Simulation summary

When Os migration by the vacancy mechanism in TiSi2 in Cmcm (on Ti's site, paired with a vacancy of Ti, axes a < c < b) is calculated with RPBE on r2SCAN geometries (remark: not checked against measurements; an upper bound; activation energies built on it missed their lab check), the migration barrier (along [100]) is 3.97 eV, the upper bound on the migration barrier (within the (010) plane) is 4.47 eV, the upper bound on the migration barrier (in all three dimensions) is 6.00 eV and the top of the highest hop in which the guest moves (above the lowest guest-vacancy pair) is 3.45 eV.
We ran optB86b-vdW on r2SCAN geometries on Ge hopping between interstitial positions in Ti2AlC (titanium aluminum carbide) in P63/mmc, No. 194 (remark: not checked against measurements) and found that its migration barrier (within the (001) plane) is 0.17 eV, its upper bound on the migration barrier (in all three dimensions) is 7.32 eV and its solution energy at the highest saddle (against bulk Ge) is 0.31 eV.
When Si migration by the interstitial mechanism in TiTaN2 in I41/amd (an ordered alloy) is calculated with optB86b-vdW on r2SCAN geometries (remark: not checked against measurements; sensitive to the numerical settings), the migration barrier (along [100]) is 1.25 eV, the migration barrier (in all three dimensions) is 1.62 eV, the solution energy at the highest saddle (against bulk Si) is 9.51 eV and the migration barrier as a true interstitial, never resting on a host atom's site is 1.09 eV.
When Ta hopping between interstitial positions in NbC (niobium carbide) in Fm-3m, No. 225 is calculated with RPBE on r2SCAN geometries (remark: not checked against measurements; the ideal crystal is unstable in this method), the migration barrier (in all three dimensions) is 0.64 eV, the solution energy at the highest saddle (against bulk Ta) is 10.43 eV, the energy of the true interstitial above the lowest form, where it takes a host atom's site is 0.41 eV and the migration barrier as a true interstitial, never resting on a host atom's site is 0.31 eV.
We ran optB86b-vdW on r2SCAN geometries on Ge migration by the vacancy mechanism in HfC in Fm-3m (on C's site, paired with a vacancy of C) (remark: not checked against measurements; activation energies built on it missed their lab check) and found that its migration barrier (in all three dimensions) is 3.54 eV and its top of the highest hop in which the guest moves (above the lowest guest-vacancy pair) is 3.52 eV.
When vacancy-mediated migration of vanadium in Sc-Al compound ScAl in Pm-3m, No. 221 (substitutional on the Al site, paired with V_Al) is calculated with RPBE on r2SCAN geometries (remark: not checked against measurements; the whole cell distorts, so it may depend on the cell's size; an upper bound; activation energies built on it missed their lab check), the migration barrier (in all three dimensions) is 2.54 eV and the top of the highest hop in which the guest moves (above the lowest guest-vacancy pair) is 1.81 eV.
When vacancy-mediated migration of Cr in Nb2N (niobium nitride) in P-31m, No. 162 (substitutional on the Nb site, paired with V_Nb) is calculated with PBEsol on r2SCAN geometries (remark: not checked against measurements; activation energies built on it missed their lab check), the migration barrier (within the (001) plane) is 3.17 eV, the upper bound on the migration barrier (in all three dimensions) is 3.28 eV and the top of the highest hop in which the guest moves (above the lowest guest-vacancy pair) is 3.17 eV.
When F migration by the interstitial mechanism in α-quartz GeO2 in P3121 (path: the lowest for long-range travel along one line, charge +1) is calculated with DFT-PBEsol (remark: not checked against measurements), the migration barrier is 0.82 eV.
We ran DFT-PBEsol on Ga hopping between interstitial positions in cubic O3Sc2 in Ia-3, No. 206 (path: the lowest for long-range travel, charge +3) (remark: not checked against measurements) and found that its migration barrier is 1.44 eV, its migration volume (positive if pressure raises the barrier) is 6.1 Å³, its slope of the migration barrier with tensile biaxial strain in the (001) plane (minimum over orientations) is -137 meV/%, its slope of the migration barrier with tensile biaxial strain in the (001) plane (maximum over orientations) is -32 meV/%, its slope of the migration barrier with tensile strain under uniaxial stress along [110] (minimum over orientations) is -103 meV/% and its slope of the migration barrier with tensile strain under uniaxial stress along [110] (maximum over orientations) is 45 meV/%.
When vacancy-mediated migration of Zn in V2AlC (vanadium aluminum carbide) in P63/mmc, No. 194 (substitutional on the Al site, paired with V_Al) is calculated with optB86b-vdW on r2SCAN geometries (remark: not checked against measurements; activation energies built on it missed their lab check), the migration barrier (within the (001) plane) is 0.75 eV and the top of the highest hop in which the guest moves (above the lowest guest-vacancy pair) is 0.66 eV.
When vacancy-mediated migration of Cu in RuSi (ruthenium silicide) in Pm-3m, No. 221 (substitutional on the Si site, paired with V_Si) is calculated with PBEsol on r2SCAN geometries (remark: not checked against measurements; activation energies built on it missed their lab check), the migration barrier (in all three dimensions) is 2.25 eV and the top of the highest hop in which the guest moves (above the lowest guest-vacancy pair) is 2.25 eV.
We ran RPBE on r2SCAN geometries on Rh hopping between interstitial positions in Ta2N (tantalum nitride) in P-31m, No. 162 (remark: not checked against measurements; a lower, disordered structure isn't counted) and found that its migration barrier (within the (001) plane) is 1.25 eV, its migration barrier (in all three dimensions) is 2.23 eV and its solution energy at the highest saddle (against bulk Rh) is 6.66 eV.
We ran DFT (r2SCAN) on V_La-mediated Ca_La diffusion in hexagonal La2O3 in P-3m1, No. 164 (path: the lowest for long-range travel within one plane, charge -4) (remark: the pair may not be bound; not checked against measurements) and found that its migration barrier is 1.74 eV.
We ran RPBE on r2SCAN geometries on vacancy-mediated migration of Pd in TaN (tantalum nitride) in P-62m, No. 189 (substitutional on the Ta site, paired with V_Ta) (remark: not checked against measurements; activation energies built on it missed their lab check) and found that its migration barrier (along [001]) is 3.39 eV, its upper bound on the migration barrier (in all three dimensions) is 4.83 eV and its top of the highest hop in which the guest moves (above the lowest guest-vacancy pair) is 3.26 eV.
We ran DFT (r2SCAN) on Fe migration by the vacancy mechanism in RhAl in Pm-3m (on Rh's site, paired with a vacancy of Rh) (remark: not checked against measurements; an upper bound; activation energies built on it missed their lab check) and found that its migration barrier (in all three dimensions) is 3.44 eV and its top of the highest hop in which the guest moves (above the lowest guest-vacancy pair) is 3.17 eV.
We ran DFT-PBEsol on Cr hopping between interstitial positions in 4H-CSi (path: the lowest for long-range travel within one plane, charge +1) (remark: a change of spin could lower the barrier; not checked against measurements) and found that its migration barrier is 3.10 eV and its migration volume (positive if pressure raises the barrier) is 8.1 Å³.
When Cr migration by the vacancy mechanism in CoSi2 in Fm-3m (on Co's site, paired with a vacancy of Co) is calculated with DFT (r2SCAN) (remark: not checked against measurements; an upper bound; activation energies built on it missed their lab check), the migration barrier (in all three dimensions) is 2.65 eV and the top of the highest hop in which the guest moves (above the lowest guest-vacancy pair) is 2.15 eV.
When vacancy-mediated migration of Ti in Pd2Si (palladium silicide) in P-62m, No. 189 (substitutional on the Pd site, paired with V_Pd) is calculated with PBEsol on r2SCAN geometries (remark: not checked against measurements; activation energies built on it missed their lab check), the migration barrier (within the (001) plane) is 1.53 eV and the top of the highest hop in which the guest moves (above the lowest guest-vacancy pair) is 1.53 eV.
When Ge hopping between interstitial positions in alpha-BeO (path: the lowest for long-range travel within one plane, charge 0) is calculated with DFT (r2SCAN) (remark: not checked against measurements), the migration barrier is 0.83 eV.
We ran DFT (r2SCAN) on vacancy-mediated migration of Na in Ni-Al compound Ni2Al3 in P-3m1, No. 164 (substitutional on the Al site, paired with V_Al) (remark: not checked against measurements; an upper bound; activation energies built on it missed their lab check) and found that its migration barrier (within the (001) plane) is 2.20 eV, its upper bound on the migration barrier (in all three dimensions) is 2.50 eV and its top of the highest hop in which the guest moves (above the lowest guest-vacancy pair) is 1.78 eV.
We ran DFT (r2SCAN) on Ta migration by the interstitial mechanism in IrO2 in P42/mnm (remark: not checked against measurements; a structure wasn't relaxed in its final electronic state) and found that its migration barrier (along [001]) is 0.77 eV, its migration barrier (in all three dimensions) is 1.15 eV and its solution energy at the highest saddle (against bulk Ta) is 0.53 eV.